{"formula": "Sr-Zn-Al compound Sr₄Zn₃Al", "sg": "Pmm2", "xc": "DFT (r2SCAN)", "plasma frequency [eV]": 3.34, "Fermi velocity vF (rms) [×10⁵ m/s]": 4.29, "product of resistivity and mean free path [×10⁻¹⁶ Ω m²]": 20.5, "ħω_p,min [eV]": 1.77, "largest principal plasma frequency [eV]": 4.34, "resistivity–mean free path product along the best axis [×10⁻¹⁶ Ω m²]": 12.9}
{"formula": "Ti-Ta-W compound TiTa₆W₂", "sg": "C2/m", "xc": "DFT (r2SCAN)", "R(450 nm) [%]": 48, "R(550 nm) [%]": 47, "R(633 nm) [%]": 52, "R(650 nm) [%]": 53}
{"formula": "Ca2Zn4Ga3Sn", "sg": "P-4m2", "xc": "DFT (r2SCAN)", "real part of the relative permittivity at 633 nm": 0.08, "imaginary part of the dielectric function at 633 nm": 22}
{"formula": "barium strontium telluride (BaSrTe₄)", "sg": "P4/nbm", "xc": "r2SCAN+rVV10", "average net Bader charge per Ba atom [e]": 1.39, "average net Bader charge per Sr atom [e]": 1.47, "average net Bader charge per Te atom [e]": -0.72}
{"formula": "Ba8RhAgAu2", "sg": "P2/m", "xc": "DFT (r2SCAN)", "plasma frequency [eV]": 1.95, "Fermi velocity vF (rms) [×10⁵ m/s]": 3.33, "product of resistivity and mean free path [×10⁻¹⁶ Ω m²]": 45.2, "ħω_p,min [eV]": 1.90, "largest principal plasma frequency [eV]": 2.02, "resistivity–mean free path product along the best axis [×10⁻¹⁶ Ω m²]": 42.1}
{"formula": "Zr-Ti-Mn compound ZrTiMn₄", "sg": "C2/m", "xc": "DFT (r2SCAN)", "per-atom electron population of the occupied Zr(4d) states": 3.3, "normalized first moment of the occupied Zr 4d projected density of states about EF [eV]": -1.74, "per-atom electron population of the occupied Ti(3d) states": 2.9, "normalized first moment of the occupied Ti 3d projected density of states about EF [eV]": -1.37, "per-atom electron population of the occupied Mn(3d) states": 5.7, "normalized first moment of the occupied Mn 3d projected density of states about EF [eV]": -2.78}
{"formula": "Mg-Pd-Ag-In compound Mg₄PdAg₂In", "sg": "R3̄m", "xc": "DFT (r2SCAN)", "R(450 nm) [%]": 79, "R(550 nm) [%]": 82, "R(633 nm) [%]": 80, "R(650 nm) [%]": 79}
{"formula": "Ba-Ni-Ir-Ga compound Ba₂NiIrGa₆", "sg": "R3̄m", "xc": "DFT (r2SCAN)", "ħω_p (intraband, unscreened) [eV]": 2.21, "smallest eigenvalue of the unscreened plasma frequency tensor [eV]": 2.10, "first (lowest) plasmon energy [eV]": 12.21, "solar absorptance of an opaque sample [%]": 44, "T_vis of a 10 nm film [%]": 21, "width of the energy range where the principal components of Re ε differ in sign [eV]": 0.00}
{"formula": "Ge₂MnO₆Zn", "sg": "C2/c", "xc": "r2SCAN+U", "distance between the nearest germanium and oxygen atoms [Å]": 1.73, "distance between the nearest zinc and oxygen atoms [Å]": 1.91, "distance between the nearest manganese and oxygen atoms [Å]": 2.14}
{"formula": "HSeTaTe", "sg": "R3m", "xc": "r2SCAN+rVV10", "effective mass of electrons [mₑ]": 0.52}
{"formula": "Ni-Cu-Zn compound NiCuZn₂", "sg": "Fm3̄m", "xc": "DFT (r2SCAN)", "L* value": 75, "color coordinate a*": 14, "colour coordinate b*": -1, "chroma C*": 14}
{"formula": "potassium neptunium fluoride (KNpF₄)", "sg": "Cmmm", "xc": "DFT (r2SCAN)", "distance between the nearest neptunium and fluorine atoms [Å]": 2.42, "distance between the nearest potassium and fluorine atoms [Å]": 2.68}